| Formula | Case | Theory | Remark | Result |
|---|---|---|---|---|
| amorphous gallium zinc oxide with an atomic Ga:Zn ratio of 5:1 | Ga atom (bonded to 4 O; 3.91 Å from the defect) at an O vacancy (charge +2; the missing O was bonded to 3 Ga; nearest metals Ga at 1.9 Å, Ga at 2.8 Å, Ga at 2.9 Å, Ga at 3.1 Å and Ga at 3.6 Å) | HSE06 on r2SCAN geometries | such values missed their lab check; a learned potential made the glass; includes a lasting rearrangement of the glass | nuclear quadrupole coupling constant C_Q of ⁷¹Ga 19.1 MHz |
| amorphous In-Ga oxide (In:Ga = 1:5) | Ga atom (bonded to 4 O at 1.82 to 1.88 Å), defect-free, quenched sample 6 | r2SCAN | such values missed their lab check; a learned potential made the glass; the sign means little, as η is near 1 | nuclear quadrupole coupling constant C_Q of ⁷¹Ga 13.0 MHz; quadrupolar asymmetry 0.98 |